Relaxed structures from a DFT study of Hf on Ga's site near the interface of amorphous HfO2 on amorphous InGa3Zn2O8

They can include metastable forms and reference structures, such as a clean host or a free molecule. Learned potentials proposed many of the starting structures, and made any amorphous part.

A periodic cell (Ga59Hf81In20O320Zn40, charge +1), relaxed in HSE06:
520
Lattice="11 11 0 -11 11 0 0 0 25.96" pbc="T T T"
O -4.761 8.414 0.013
O 6.292 8.375 0.012
Ga 0.843 4.857 0.151
Ga 0.856 15.861 0.169
O 0.615 1.344 0.387
O 0.641 12.333 0.384
Ga -9.205 9.36 0.549
Ga 1.794 9.362 0.56
O 4.523 5.743 0.705
O -6.729 10.984 0.651
O 4.29 10.983 0.664
O 4.499 16.752 0.708
O 0.549 19.031 0.798
O -0.734 5.854 0.929
O 0.437 8.131 0.871
O -7.568 8.455 0.895
O 3.431 8.454 0.883
O -0.743 16.845 0.944
Zn -6.242 12.884 0.969
Zn 4.759 12.889 0.991
In -1.256 2.448 1.107
In -1.234 13.397 1.086
O -3.279 9.938 1.303
O 7.687 9.985 1.305
O 1.814 5.509 1.631
O -3.826 5.851 1.697
Zn -3.712 11.82 1.683
Zn 7.277 11.867 1.705
O 1.82 16.491 1.664
O -3.81 16.844 1.708
Zn -3.937 7.963 1.775
Zn 7.075 7.955 1.785
In -1.203 9.774 1.832
In 9.755 9.83 1.843
O -10 10.353 1.937
O 1.073 10.368 1.97
Ga -6.509 9.749 2.064
Ga 4.488 9.769 2.093
Ga -9.619 12.28 2.135
Ga 1.419 12.265 2.144
O -4.781 13.599 2.119
O 6.212 13.623 2.134
Zn -5.288 15.561 2.062
Zn 5.695 15.583 2.063
O -7.867 13.018 2.154
O 3.163 13.008 2.201
Ga 0.506 6.768 2.255
Ga 0.512 17.764 2.255
O -1.974 18.802 2.327
O 0.578 3.019 2.398
In 3.465 6.748 2.397
O -2.002 7.763 2.365
O 0.608 13.985 2.407
In 3.454 17.757 2.432
Ga -2.112 5.624 2.533
O -1.64 11.828 2.474
O 9.331 11.872 2.485
O -2.065 14.707 2.513
Ga -2.083 16.591 2.505
O -2.102 3.736 2.55
Zn 2.598 3.834 2.667
Zn 2.621 14.829 2.698
O 5.196 8.06 2.84
O -5.797 8.059 2.854
O -5.232 11.024 2.961
O 5.764 11.047 2.99
O 1.748 7.822 3.123
O 1.71 18.841 3.142
O 4.22 4.908 3.328
O -7.681 10.14 3.435
O 4.221 15.912 3.36
O -0.401 5.787 3.54
O 3.357 10.131 3.504
O -0.39 16.768 3.532
Zn -6.983 11.97 3.648
Zn -3.407 13.847 3.553
Zn 7.539 13.89 3.607
Ga -9.509 9.644 3.723
Zn 4.045 11.986 3.721
Ga 1.532 9.608 3.763
Ga 0.161 4.064 3.894
Ga 0.173 15.047 3.878
O -0.677 9.599 3.981
O -0.727 20.641 3.988
O -9.841 11.737 4.074
O 1.194 11.702 4.117
O -2.807 6.034 4.307
O -2.77 17.031 4.272
Ga -4.259 10.621 4.443
O 1.908 4.247 4.549
In -1.962 7.945 4.504
Ga 6.736 10.622 4.467
In -0.889 11.755 4.502
In 10.074 11.794 4.515
In -1.966 18.953 4.48
O 1.902 15.257 4.57
Ga -5.579 7.856 4.703
Ga 5.396 7.852 4.687
O -3.924 8.859 4.679
O 7.066 8.851 4.661
O 3.458 6.864 4.95
O -2.947 11.887 4.944
O 3.463 17.892 4.882
O 8.012 11.933 4.956
O -0.738 13.934 5.023
O -4.323 14.521 5.04
O -0.737 2.959 5.054
Ga 3.486 5.017 5.117
O 6.595 14.562 5.089
O -7.319 12.888 5.236
Ga 3.456 16.052 5.158
O 3.697 12.904 5.316
Ga -3.748 16.159 5.505
Ga -3.791 5.185 5.552
O 5.911 6.385 5.624
O 1.619 9.2 5.628
O 1.599 20.29 5.581
O -5.112 6.426 5.717
O -5.132 11.228 5.95
O 5.868 11.177 5.992
In -9.102 12.246 6.016
Zn -5.846 13.762 6.022
In 1.924 12.181 6.051
Ga 2.746 19.016 6.125
Ga 2.773 7.955 6.244
Zn 5.06 13.902 6.167
O -6.439 8.68 6.329
O 4.593 8.648 6.368
O -1.281 18.89 6.442
O -1.295 7.896 6.469
O -0.202 0.321 6.562
O -0.176 11.288 6.58
O 4.183 4.377 6.712
Zn 0.009 9.296 6.7
Ga -3.53 12.042 6.748
Zn 0.004 20.316 6.688
Ga -0.525 3.402 6.823
Ga 7.419 12.062 6.766
Ga -0.495 14.366 6.78
O 4.069 15.522 6.839
Ga 4.75 10.332 7.139
Ga -6.271 10.367 7.079
O -3.055 16.185 7.245
O 1.08 2.639 7.333
O -3.08 5.188 7.279
O -0.472 5.158 7.291
Zn 5.738 7.193 7.316
O 1.095 13.612 7.312
O -0.447 16.108 7.299
Zn -5.354 7.223 7.413
O 3.031 10.928 7.43
O -7.975 10.998 7.383
O -4.637 13.301 7.535
O -1.852 13.288 7.55
O -1.896 2.328 7.58
Ga -1.901 6.606 7.627
O 6.311 13.303 7.56
Ga -1.841 17.576 7.591
O 2.047 18.42 7.714
O -2.683 10.729 7.799
O 8.293 10.733 7.788
O 2.161 7.396 7.891
Ga -1.073 11.609 8.216
Ga 9.892 11.644 8.188
Zn 0.864 5.957 8.32
O -3.621 7.635 8.259
O 7.382 7.629 8.251
Zn 0.927 16.89 8.288
In -3.313 3.591 8.649
O -5.223 10.392 8.574
In -3.195 14.55 8.63
Ga -6.5 15.482 8.556
O 4.59 6.424 8.663
O 0.414 9.774 8.7
O 5.774 10.396 8.653
O 0.422 20.819 8.669
Ga 4.198 15.659 8.775
O -6.456 6.644 8.895
Ga -3.563 9.405 8.875
Ga 7.435 9.399 8.868
Ga -8.789 10.348 8.907
Ga 2.21 10.289 8.955
Zn 1.775 13.625 9.036
Zn 1.821 2.694 9.051
Zn -5.449 12.44 9.145
O -0.84 6.907 9.233
Zn 5.434 12.536 9.184
O -7.17 13.866 9.168
O 3.77 13.863 9.18
O -0.811 17.898 9.196
O -4.852 15.56 9.546
Ga 2.847 18.384 9.453
O -7.539 9.174 9.59
O 6.006 15.611 9.588
O 2.37 16.454 9.6
O 2.102 5.349 9.727
O 3.485 9.182 9.712
Hf 3.011 7.172 9.87
O -8.961 11.794 9.99
O 1.961 11.755 9.998
O 9.853 11.909 10.022
O -1.097 11.98 10.038
O -3.779 13.023 10.034
O 7.172 13.015 10.036
Ga -0.256 19.737 10.042
In 6.313 6.604 10.109
Ga -0.318 8.704 10.056
O 8.925 9.254 10.146
In -4.686 6.636 10.198
O -2.076 9.315 10.155
O -2.202 4.179 10.447
O -2.1 15.149 10.419
O -4.583 8.847 10.505
O 6.374 8.769 10.508
Ga -1.458 16.879 10.648
O 1.337 18.827 10.602
O 0.83 3.013 10.7
Ga -1.488 5.873 10.695
O 1.251 7.865 10.726
Ga -6.154 9.852 10.709
O 1.075 14.142 10.743
Ga 4.9 9.929 10.767
O -6.051 11.674 10.809
O 4.847 11.745 10.844
Ga 8.266 11.892 10.995
Ga -2.683 11.955 11.04
Zn 0.492 0.616 11.107
O -2.883 6.873 11.208
Zn 0.479 11.485 11.165
In -7.57 12.915 11.238
In 3.293 13.004 11.246
O -2.928 17.781 11.167
O 4.47 6.582 11.256
Ga 1.621 4.539 11.421
Zn 7.097 14.445 11.446
Ga 1.795 15.787 11.393
Zn -3.875 14.513 11.463
O -0.093 5.352 11.746
Ga 7.924 8.718 11.671
Ga -3.063 8.804 11.724
O 3.483 15.027 11.721
O -0.03 16.384 11.669
O 3.359 3.91 11.767
O 0.151 20.662 11.826
O -5.946 6.705 11.856
O 0.038 9.663 11.931
In -0.804 14.215 12.009
In -0.909 3.172 12.095
O 7.626 10.635 12.175
O -3.223 10.686 12.247
Ga 4.486 5.163 12.419
O -6.518 9.388 12.42
O 4.498 9.428 12.485
O 8.251 13.085 12.468
O -2.79 13.174 12.493
Ga 4.662 16.103 12.528
Ga 1.142 19.072 12.496
Ga 1.028 8.123 12.624
O -0.114 1.321 12.818
O -0.176 12.344 12.791
O -4.909 15.357 12.77
O 2.057 6.469 12.949
O -8.261 11.951 12.929
O 2.651 11.982 12.928
O 6.172 15.13 12.893
O 2.113 17.363 12.851
Zn -5.344 8.065 13.208
O 1.179 3.749 13.29
O 1.2 14.754 13.3
O -3.444 8.249 13.421
O 7.626 8.197 13.371
Zn 10.407 10.426 13.437
O -0.42 18.459 13.389
O -0.493 7.442 13.488
Zn -0.743 10.492 13.487
Zn 5.878 8.86 13.659
Zn -7.571 10.247 13.671
Zn 3.351 10.322 13.684
O -1.379 4.27 13.847
O -1.353 15.292 13.766
Hf 0.221 5.569 13.911
Hf 0.236 16.577 13.852
Hf 7.395 11.789 14.049
Hf 1.454 1.941 14.091
Hf -3.644 11.856 14.082
Hf 1.367 12.965 14.106
O 2.082 19.66 14.094
O 2.036 8.756 14.154
O 4.294 5.396 14.278
O 4.335 16.275 14.39
O 5.665 12.946 14.55
Zn -2.162 7.422 14.607
O -5.334 13.133 14.586
Zn -2.124 18.397 14.591
O 8.967 10.705 14.683
Hf 3.164 17.939 14.727
Hf 3.135 7.02 14.75
O -2.147 10.703 14.789
Hf 5.785 14.971 14.942
Hf -5.233 15.141 14.914
O -6.117 7.998 14.986
O 4.852 8.041 15.075
O 6.209 10.445 15.104
O -10.413 10.951 15.07
O 0.51 10.975 15.096
O -4.939 10.705 15.256
O 8.37 13.128 15.338
O -2.642 13.163 15.331
O 1.647 5.697 15.41
O 1.641 16.698 15.372
O 2.768 13.437 15.523
O -8.111 13.456 15.48
O -3.628 16.086 15.505
O -7.691 10.639 15.566
O 3.311 10.695 15.604
O -0.923 16.974 15.609
O 0.174 2.396 15.653
O -3.711 4.995 15.677
O -0.936 5.939 15.67
O 0.081 13.416 15.661
Hf -1.801 15.056 15.786
Hf -1.782 4.01 15.867
Hf -1.162 11.903 16.133
Hf 9.903 11.881 16.08
Hf -6.425 12.116 16.06
Hf 4.489 12.252 16.117
Hf -9.436 9.518 16.153
Hf 1.522 9.568 16.195
O -3.115 18.874 16.218
O -3.13 7.782 16.279
Hf -4.877 8.93 16.447
O 2.609 7.738 16.643
Hf 6.126 8.895 16.567
O 2.661 18.708 16.608
O -0.055 8.167 16.701
O 5.092 14.428 16.713
O -0.029 19.164 16.686
O -5.615 14.954 16.887
Hf 1.791 3.067 17.141
O -0.015 4.175 17.136
Hf 0.68 6.273 17.115
O -0.055 15.2 17.117
Hf 0.68 17.272 17.083
Hf 1.726 14.055 17.183
O -5.557 7.248 17.541
O 5.422 7.17 17.54
O -0.839 10.439 17.518
O 10.121 10.428 17.474
O 5.834 12.098 17.601
O -5.096 12.25 17.575
O -2.495 4.384 17.727
Hf -4.006 5.828 17.708
O -2.569 15.319 17.658
Hf -4.139 16.677 17.73
Hf -1.872 19.53 17.745
Hf -1.855 8.574 17.769
O -3.492 9.804 17.824
O -1.513 1.895 17.857
O 7.51 9.766 17.916
O -8.835 10.099 17.901
O 2.146 10.128 17.939
O -1.581 12.875 17.902
O 3.38 12.923 17.947
O -7.523 12.961 17.869
O 2.188 4.875 18.041
O -6.045 9.726 17.974
O 2.163 15.872 18.027
O 4.973 9.628 18.13
Hf -7.344 8.118 18.443
O 1.026 1.786 18.483
Hf 3.632 8.086 18.472
O 0.92 12.792 18.531
Hf 5.247 13.847 18.731
Hf -5.733 13.907 18.74
O -2.782 17.888 18.68
O -2.74 6.944 18.752
Hf -0.951 3.692 18.942
Hf -1.007 14.692 18.908
O -0.274 16.826 18.913
O -0.254 5.803 18.956
O 1.615 7.54 19.02
O 6.009 15.765 19.046
O 1.624 18.555 18.986
Hf -4.616 10.99 19.198
Hf 10.033 11.457 19.226
Hf 6.37 10.947 19.266
Hf -8.341 11.546 19.285
Hf -0.939 11.482 19.262
O -4.976 15.821 19.312
Hf 2.633 11.532 19.354
O -0.891 19.493 19.544
O -0.869 8.495 19.557
O 3.797 6.487 19.703
O 3.794 17.494 19.686
O -4.115 13.136 19.771
O 6.889 13.114 19.753
Hf 1.754 5.644 19.947
Hf 1.725 16.668 19.921
O -6.391 11.961 19.957
O 4.591 11.956 20.008
O 3.189 9.448 20.136
O -7.775 9.455 20.101
O -2.655 10.833 20.108
O 8.348 10.841 20.146
O -10.257 10.846 20.159
O 0.75 10.847 20.22
O -2.213 15.57 20.231
O 0.724 3.901 20.331
O -2.168 4.557 20.292
O 0.674 14.937 20.307
O -1.144 2.106 20.442
O -6.793 14.466 20.412
O 4.27 14.477 20.424
Hf -1.566 17.534 20.435
Hf -1.539 6.531 20.489
O -1.198 13.136 20.483
Hf 0.944 19.822 20.52
Hf 0.952 8.818 20.55
O -4.875 9.78 20.908
O 6.135 9.789 20.994
O -8.636 12.631 21.104
O 2.335 12.709 21.122
Hf 4.728 5.34 21.163
Hf 4.666 16.363 21.18
O 0.394 6.823 21.303
O -2.95 7.718 21.335
Hf -3.389 14.252 21.285
Hf 7.568 14.259 21.265
O 0.384 17.838 21.268
O -2.957 18.718 21.319
Hf 0.552 2.268 21.524
Hf 0.515 13.341 21.548
O 2.612 16.597 21.742
O -4.401 4.951 21.843
O 2.643 5.603 21.762
Hf -2.925 9.661 21.798
Hf 8.106 9.653 21.826
Hf -6.645 9.081 21.854
Hf 4.35 9.068 21.878
O -0.741 9.485 21.945
O -4.375 15.915 21.928
O -0.726 20.504 21.942
O -5.739 7.209 22.009
O 5.285 7.2 22.01
Hf -6.783 13.028 21.968
Hf 4.194 13.036 21.988
O 2.261 19.461 22.146
O 2.269 8.457 22.18
O -1.884 16.714 22.442
O -1.908 5.739 22.51
O -6.77 10.991 22.516
O 4.185 10.991 22.524
O -4.771 13.15 22.496
O 6.208 13.175 22.504
O -2.323 2.807 22.902
Hf -3.805 6.708 22.935
O -6.761 14.976 22.88
O 4.215 14.998 22.889
Hf -3.774 17.681 22.923
O -2.315 13.836 22.952
O 0.465 3.455 23.117
Hf 1.624 6.784 23.089
O 0.448 14.504 23.139
Hf 1.603 17.791 23.073
O 0.429 0.935 23.227
O 0.412 11.956 23.235
O -3.874 8.745 23.455
O 7.222 8.699 23.507
O -2.352 10.767 23.483
O 8.671 10.764 23.516
Hf -0.352 10.167 23.746
Hf -1.34 4.346 23.827
Hf -0.339 21.16 23.759
Hf -1.38 15.418 23.892
O 0.333 8.224 23.992
O -6.76 8.944 24.003
O 4.289 8.948 24.012
O -7.847 12.723 24.012
O 3.155 12.735 24.032
O 0.303 19.214 23.971
O -5.227 5.976 24.44
O 5.785 5.97 24.441
O 3.095 6.37 24.414
Hf -3.9 13.206 24.407
Hf 7.086 13.227 24.408
O 3.082 17.369 24.39
O 0.277 5.798 24.489
O 0.295 16.807 24.513
Hf -7.082 10.879 24.551
Hf 3.91 10.883 24.561
Hf 1.263 2.177 24.667
O -2.593 6.731 24.749
O -4.932 11.32 24.702
O 6.074 11.327 24.689
Hf 1.254 13.196 24.667
O -2.51 17.534 24.706
Hf 4.129 4.486 24.761
Hf 4.122 15.494 24.778
O -2.998 3.993 24.977
O -9.095 10.314 24.961
O 1.927 10.302 24.968
Hf -3.515 9.941 25.133
Hf 7.485 9.956 25.149
O -3.002 14.936 25.057
Hf -6.393 7.47 25.333
Hf 4.634 7.465 25.336
O 2.309 3.834 25.442
Hf -0.834 7.369 25.387
O -5.599 14.011 25.391
O 5.406 14.02 25.402
Hf -0.827 18.369 25.405
O -0.351 3.499 25.517
O -1.413 9.434 25.484
O -0.34 14.504 25.533
O 2.316 14.836 25.464
O -1.406 20.416 25.526
Zn -3.79 5.535 25.785
Zn -3.815 16.501 25.799
O -2.787 12.299 25.888
O 8.203 12.358 25.899
